DFT results

At the r2SCAN+rVV10 level, MoOCl4 adsorbed on chlorinated m-HfO$_2$($\bar{1}$11) (2.3 terminal Cl/nm², 6.9 bridging Cl/nm²) (slab cell with a surface area of 1.31 nm²) (remark: includes the strain of a crowded layer) shows a supercell dipole moment change due to adsorption, positive when the positive end points to the vacuum of -0.18 e Å, a ZPVE contribution to the adsorption energy of 0.01 eV and an entropy of adsorption in the harmonic approximation at 250 °C and 1 bar of -170 J/(mol K).

At the r2SCAN+rVV10 level, the reaction O-H* + AlMe3 → O-AlMe2* + CH4 (first ligand exchange) on amorphous InGaZnO$_4$ with 6.9×10¹⁴ OH/cm² (lateral cell area of 1.16 nm²) (remark: one patch of a glass that a learned potential made) shows a R(H-C) in the transition-state geometry, new bond of 1.36 Å, a R(Al-O) in the transition-state geometry, new bond of 2.95 Å, a R(O-H) in the transition-state geometry, bond broken of 1.27 Å, a R(Al-C) in the transition-state geometry, bond broken of 2.14 Å and a lower limit of the transition-state imaginary frequency of 985 1/cm.

According to r2SCAN+rVV10, perovskite SrTiO3 with 1 Zr for Ti in 4 formula units ((111) film clamped to the lattice of SrRuO3, space group P1) (remark: not checked against measurements; for one orientation of the dopants) has a proportion of the valence band edge derived from oxygen states of 0.97 and a fraction of Ti character at the bottom of the conduction band of 0.95.

According to rev-vdW-DF2//r2SCAN+rVV10, the reaction H(g) → H(surface) on diamond(100)(2×1) + 4.0 H/nm², adsorbed on the bare symmetric-dimer surface (A = 1.01 nm² per surface cell) (remark: r2SCAN+rVV10 missed its lab check on metals; r2SCAN+rVV10's magnetism here may be an artefact) has an average reaction energy from zero to this coverage of -4.38 eV.

At the rev-vdW-DF2 level, SiH2(NEt2)2 adsorbed on bare Ru(0001) (coverage 0.63 per nm², intact) (remark: at best metastable, as a reacted form is lower in r2SCAN+rVV10) shows a shortest H-Ru bond length between adsorbate and surface of 2.00 Å.

According to r2SCAN with semicore states, an In atom (bonded to 6 O at 2.13 to 2.27 Å) in amorphous oxide of In and Zn in the atomic ratio 2:1 (defect-free, melt-quenched sample 2) (remark: such values missed their lab check, which had only other elements; a learned potential made the glass) has a ¹¹⁵In quadrupole coupling C_Q (eQV_zz/h) of 161 MHz.

According to PBEsol, the band of the bend of HfH bonded to five C, N and O (mixed with the torsion of OH bonded to Si; one mode per cell) at the reacting site after the step O-Hf(C5H5)(NMe2)2* → O-HfH(C5H5)(NMe2)* + MeN=CH2 (earlier: HfCp(NMe2)3 binds at O-H and loses NMe2 as HNMe2) on α-cristobalite SiO2(101) with 4.9 single silanols per nm² (1.6 nm² cell) (remark: such values missed their lab check in r2SCAN+rVV10; the product may have lower forms) has a harmonic vibrational wavenumber ν̃ of 791 1/cm.

According to RPBE//rev-vdW-DF2, the reaction Mo(CH$_2$CHCH$_2$)* + O* → Mo(CH$_2$CCH$_2$)* + OH* on the Mo(321) surface (remark: this method puts whole depositions too far uphill) has an energy change of the surface reaction, each species adsorbed on its own of 0.66 eV.

At the RPBE//rev-vdW-DF2 level, SiH$_2$I(ads) on (Ni,Si)-terminated NiSi(111) (Si precoverage = 2.6 atoms/nm²) (lateral cell area: 1.16 nm²) (remark: the same calculation in rev-vdW-DF2 missed its lab check on clean surfaces) shows a formation energy referenced to gas-phase SiH$_4$, HI and H$_2$ of -0.88 eV and an E$_{ads}$ − E$_{ads}$(clean surface), positive if weaker of 0.28 eV.

According to ωB97M-V//r2SCAN+rVV10, HfF$_4$ adsorbate on dimerized Si$_{0.5}$Ge$_{0.5}$(100), 2×1 reconstruction, every dimer atom carrying exactly one H (intact molecule, surface coverage 0.82 nm^-2) (remark: not checked against measurements; one random arrangement of the alloy) has an adsorbate binding energy E$_b$ (more negative = stronger binding) of -0.61 eV.

According to r2SCAN on r2SCAN+rVV10 geometries, an N atom (bonded to H, and to 3 Si of the surface) of intact adsorbed NH on adsorbate-free (111) surface of CoSi$_2$ with Si/Co/Si as its top three atomic layers (surface coverage 0.91 nm⁻²) (remark: a bond of the surface opens) has a net Bader charge of the nitrogen atom in the ground state of -1.92 e, a N Bader charge (core-hole state, incl. hole charge) of -1.59 e and a Bader electrons gained by the adsorbate upon core-hole creation (overestimates the charge transfer) of 0.46.

According to rev-vdW-DF2, Ta(NH$_2$)Br$_5$* → Ta(HBr)(NH)Br$_4$* on the N-terminated ε-TaN(10$\bar{1}$1) surface (remark: the barrier may be far too high, as the path may not begin at the reactant's lowest pose) has a N-H separation at the saddle point for the dissociating bond of 1.78 Å, a Br-H separation at the saddle point for the nascent bond of 1.53 Å, a ν$_{imag}$ of the transition state (magnitude, slab frozen) of 323 1/cm, a Bader charge on the adsorbate in the transition state (net) of -0.70 e and a zero-point energy correction to the forward activation energy of -0.16 eV.

According to r²SCAN, La replacing Hf in the W(110)/m-HfO$_2$(010)/W(110) MIM stack (2.6 Å off the electrode's outermost plane at interface 1, site: 5 O, 9.4×10¹³ per cm²) (remark: one site in one model; not checked against measurements) has a formation energy at the electrode Fermi level, referenced to dhcp La and hcp Hf of -0.04 eV.

At the r2SCAN-D4//ωB97X-D3(BJ) level, gaseous MeSH (name: methanethiol) shows an ionization energy (adiabatic) of 9.18 eV.

At the transition-state theory on HSE06//r2SCAN+rVV10 with r2SCAN+rVV10's prefactor level, a single In adatom on monolayer MoS2 (remark: the same calculation in r2SCAN+rVV10 missed its lab check on barriers) shows a k$_{hop}$ per path along the easiest direction (T = 25 °C) of 1.3e+10 s⁻¹ and a k$_{hop}$ per path along the easiest direction (T = 100 °C) of 3.5e+10 s⁻¹.

According to r2SCAN+rVV10, the reaction In* + 3 F* + 2 SiI4(g) → In vacancy + InFI2(g) + 2 SiFI3(g) at a top In atom (originally bonded to 3 O and 3 F) on fluorine-terminated bixbyite-type In$_2$O$_3$(111) with a F surface density of 3.4 nm⁻² (A = 1.78 nm² per surface cell) (remark: this method missed its lab check on which materials etch) has a ΔE$_{rxn}$ per atom removed (overall reaction) of 3.50 eV.